Crystal  Space group  Case  Theory  Theoretical band gap [eV]  lab value
Ir5La  #191  -  vdW-DF2  0.00  band gap = 0 eV (D2d, a metal, no gap)
LuGdO3  #156  in the unit cell of LaLuO3  PBE  2.96  -